DFT results

formula & system & functional & remark & common logarithm of the infinite-dilution permeability in mol m⁻¹ s⁻¹ Pa⁻¹ at T = 25 °C (median of 5 supercells) \\
\hline
GeSe$_{2}$ glass & one HF molecule & transition-state theory on PBE0-D3(BJ) on r2SCAN+rVV10 geometries & not checked against measurements; a learned potential made the glass; may hold only below about 10^4 Pa; uncertain by an order of magnitude or more; a real film may be far more permeable; in some cells a lower path may be missing, or what the saddle joins is unconfirmed, or the top is approximate, as no saddle converged & -16.0 \\